First-principles data

crystal	space group	theory	result
BeSe2O5	P-1, No. 2	r²SCAN+rVV10	effective mass of holes at an angle of 3° to [110] 1.2 m0; effective mass of holes at an angle of 8° to [1−1−1] 14 m0
LuRu3O9	P21/m	DFT (r2SCAN)	hole effective mass along [010] 3.7 m0; effective mass of holes at 33° to the ab-plane normal 4.4 m0; m* of holes at 33° from the a-axis 14 m0